r2SCAN+rVV10//rev-vdW-DF2 predicts that CH3OH* dissociation to CH2OH* + H* on CH2CHCH2/Mo(321) with 2.7 CH2CHCH2 species/nm² (in-plane cell area 1.11 nm²) (remark: the same calculation in rev-vdW-DF2 missed its lab check on clean surfaces' barriers; the layer rearranges into a higher form than its reference, and a lower one may exist) has an Ea from the adsorbed reactant of 0.77 eV, an activation energy of the reverse reaction from the separately adsorbed products of 1.37 eV and an ETS(covered) − ETS(clean), both relative to the gas phase of 0.40 eV.
r2SCAN+rVV10//rev-vdW-DF2 gives AlH(CH3)2* → Al(CH3)2* + H* on Ru-precovered, Al-terminated RuAl(100) (22.3 Ru/nm²) (in-plane cell area 1.07 nm²) (remark: the same calculation in rev-vdW-DF2 missed its lab check on clean surfaces' barriers; a bond is so stretched that an adsorbate may be little more than its pieces; the program warned about an electronic state; an adsorbed state may be short-lived; it may split as it lands; the layer has a lower arrangement that the search missed; the layer is metastable) an Ea from the adsorbed reactant of 0.04 eV.
r2SCAN+rVV10//rev-vdW-DF2 gives the reaction SiH3N(CH3)2* → N(CH3)2* + SiH3* on Co/Si-terminated CoSi(100) precovered with 1.3 iPr-amd per nm² (1.56 nm² cell, iPr-amd: N,N'-diisopropylacetamidinate) (remark: the same calculation in rev-vdW-DF2 missed its lab check on clean surfaces' barriers; it may split as it lands; the program warned about an electronic state; only an estimate, as no saddle converged; the slab's lower magnetic state isn't used) an Ea from the adsorbed reactant of 1.19 eV.
optB88-vdW//rev-vdW-DF2 gives the reaction Al(N(CH3)2)(Cp)* → Al(N(CH3)2)* + (Cp)* on Al-terminated Ni2Al3(10-11) (remark: the same calculation in rev-vdW-DF2 missed its lab check) an Ea from the adsorbed reactant of 0.66 eV.
r2SCAN+rVV10//rev-vdW-DF2 gives the reaction CH3OH* → CH3* + OH* on Ru(0001) precovered with 1.9 (MeCp) per nm² (in-plane cell area 1.59 nm²) (remark: the same calculation in rev-vdW-DF2 missed its lab check on clean surfaces' barriers) an Ea from the adsorbed reactant of 1.42 eV, an activation energy of the reverse reaction from the separately adsorbed products of 2.54 eV and an energy of the activated complex relative to the reactant in the gas phase of 0.71 eV.
rev-vdW-DF2 predicts that the reaction Pt(CH3)2(CO)2* → Pt(CH3)(CO)2* + CH3* on Si-terminated PtSi(011) (axes b < a < c) precovered with 3.8 CH3 per nm² (1.58 nm² cell) (remark: this method missed its lab check on clean surfaces' barriers) has an Ea from the adsorbed reactant of 0.34 eV, an energy of the activated complex relative to the reactant in the gas phase of -0.92 eV and an ETS(covered) − ETS(clean), both relative to the gas phase of 0.13 eV.
r2SCAN+rVV10//rev-vdW-DF2 predicts that the reaction CHC(O)CHC(O)O* → CC(O)CHC(O)O* + H* on Rh(100) (remark: the same calculation in rev-vdW-DF2 missed its lab check) has an Ea from the adsorbed reactant of 0.62 eV.
RPBE//rev-vdW-DF2 predicts that the reaction SiO* → O* + Si* on Si-terminated Mo3Si(110) precovered with 17.7 Si per nm² (in-plane cell area 1.35 nm²) (remark: the surface itself rearranges; the barrier may be too high, as the path starts above the reactants' lowest state; the search may have missed a lower arrangement of the layer) has an Ea from the adsorbed reactant of 1.06 eV and an activation energy of the reverse reaction from the separately adsorbed products of 1.29 eV.
optB88-vdW//rev-vdW-DF2 predicts that the elementary step AlCl3* → AlCl2* + Cl* on D0₂₃-type ZrAl3(110) with Al termination (remark: the same calculation in rev-vdW-DF2 missed its lab check) has an Ea from the adsorbed reactant of 0.16 eV and an energy of the activated complex relative to the reactant in the gas phase of -2.03 eV.
optB88-vdW//rev-vdW-DF2 predicts that HCOOH* decomposition to COOH* + H* over Ir(111) in the presence of coadsorbed ethylcyclopentadienyl (EtCp) at 1.2 nm⁻² (in-plane cell area 1.61 nm²) (remark: the same calculation in rev-vdW-DF2 missed its lab check on clean surfaces' barriers) has an Ea from the adsorbed reactant of 0.63 eV and an activation energy of the reverse reaction from the separately adsorbed products of 1.27 eV.
optB88-vdW//rev-vdW-DF2 predicts that the reaction Ni(iPr-dad)2* → Ni(iPr-dad)* + iPr-dad* on Al/Ni-terminated NiAl(110) precovered with 0.6 iPr-dad per nm² (1.64 nm² cell, iPr-dad: 1,4-diisopropyl-1,4-diazabutadiene) (remark: the same calculation in rev-vdW-DF2 missed its lab check on clean surfaces' barriers; the path may rise further; only an estimate, as no saddle converged) has an Ea from the adsorbed reactant of 1.20 eV.
r2SCAN+rVV10//rev-vdW-DF2 gives the CH3CHCH3* → CH3CCH3* + H* step on the (001) face of Al/Cu-terminated η2-CuAl, indexed with b < c < a (remark: the same calculation in rev-vdW-DF2 missed its lab check) an Ea from the adsorbed reactant of 1.64 eV.
rev-vdW-DF2 gives the fragmentation of adsorbed CH2NH2 into CH2 and NH2 adspecies on Si-terminated Mo5Si3(110) (remark: this method missed its lab check) an Ea from the adsorbed reactant of 1.16 eV.
r2SCAN+rVV10//rev-vdW-DF2 predicts that CH3N(C)CHCO(a) → CH3N(C)CH(a) + CO(a) on the cobalt (0001) surface (remark: the same calculation in rev-vdW-DF2 missed its lab check) has an Ea from the adsorbed reactant of 0.89 eV.
RPBE//rev-vdW-DF2 predicts that the reaction SiHI3* → SiI3* + H* on Si-terminated hexagonal MoSi2(10-11) (remark: the saddle is mainly another motion than the bond's breaking; further bonds break past the saddle; the reactant is unbound in this method, so this means little) has an Ea from the adsorbed reactant of 0.38 eV.
rev-vdW-DF2 gives the reaction NiCp(NO)* → Ni(NO)* + (Cp)* on Ni-terminated δ-Ni2Si(100) (axes b < a < c) precovered with 22.9 Ni per nm² (in-plane cell area 1.05 nm²) (remark: this method missed its lab check on clean surfaces' barriers; the saddle has no imaginary mode on a rigid slab) an Ea from the adsorbed reactant of 0.18 eV and an energy of the activated complex relative to the reactant in the gas phase of -3.61 eV.
r2SCAN+rVV10//rev-vdW-DF2 gives the reaction Ni(CH3NC(CH3)NCH2)(Me-amd)* → Ni(Me-amd)* + CH3NC(CH3)NCH2* on Ni/Si-terminated NiSi(010) (axes b < a < c) (Me-amd: N,N'-dimethylacetamidinate) (remark: the same calculation in rev-vdW-DF2 missed its lab check; the surface itself rearranges; the path may rise further; only an estimate, as no saddle converged; the top lies below the separated reactants or products) an Ea from the adsorbed reactant of -0.01 eV.
r2SCAN+rVV10//rev-vdW-DF2 predicts that the reaction SiH4* → SiH3* + H* on Si-terminated TaSi2(10-12) precovered with 7.9 Br per nm² (1.53 nm² cell) (remark: the same calculation in rev-vdW-DF2 missed its lab check on clean surfaces' barriers; the surface itself rearranges; it may split as it lands; the layer has a lower arrangement that the search missed; the layer rearranges into a higher form than its reference, and a lower one may exist; may include a further rebuilding of the surface; getting through the layer probably has a higher barrier) has an Ea from the adsorbed reactant of 1.23 eV.
r2SCAN+rVV10//rev-vdW-DF2 predicts that Ti(CH3)Cl3* dissociation to TiCl3* and CH3* on Al-precovered, Al-terminated Al3Ti(110) (17.1 added atoms/nm²) (in-plane cell area 1.4 nm²) (remark: the same calculation in rev-vdW-DF2 missed its lab check on clean surfaces' barriers; the path may rise further; only an estimate, as no saddle converged) has an Ea from the adsorbed reactant of 0.17 eV and an energy of the activated complex relative to the reactant in the gas phase of -0.26 eV.
RPBE//rev-vdW-DF2 predicts that the reaction cyclo[C(O)CH2CH2CHCHCH2CH2CH]* → cyclo[C(O)CH2CH2CCHCH2CH2CH]* + H* on Pt(111) has an Ea from the adsorbed reactant of 0.84 eV.
r2SCAN+rVV10//rev-vdW-DF2 predicts that the reaction SiH2I2* → SiH2I* + I* on Si-terminated NbSi2(10-12) precovered with 9.1 Cl per nm² (1.53 nm² cell) (remark: the same calculation in rev-vdW-DF2 missed its lab check on clean surfaces' barriers; the surface itself rearranges; the layer rearranges into a lower form than its reference; it may split as it lands; the layer has a lower arrangement that the search missed; counts from the reactant's rearranged layer; the top may be too high, as its layer is in a higher form than the reactant's; the search may have missed a lower arrangement of the layer; may include a further rebuilding of the surface) has an Ea from the adsorbed reactant of 3.19 eV.
rev-vdW-DF2 predicts that the reaction Ni(acac)* → Ni* + acac* on Si-terminated NiSi2(111) (acac: acetylacetonate) (remark: this method missed its lab check) has an Ea from the adsorbed reactant of 0.26 eV.
r2SCAN+rVV10//rev-vdW-DF2 predicts that *CHN(CH)CHCHN → *CHN(C)CHCHN + *H on the Co/Si-terminated CoSi2(110) facet (remark: the same calculation in rev-vdW-DF2 missed its lab check) has an Ea from the adsorbed reactant of 0.94 eV.
rev-vdW-DF2 predicts that the decomposition of Al(CH3)2Cl* to Al(CH3)Cl* + CH3* on the (111) face of Al3Sc terminated by both aluminum and scandium and carrying 16.4 Al adatoms per square nanometer (in-plane cell area 1.16 nm²) (remark: this method missed its lab check on clean surfaces' barriers; the surface itself rearranges; an adsorbed state may be short-lived; the saddle has no imaginary mode on a rigid slab) has an Ea from the adsorbed reactant of 0.19 eV.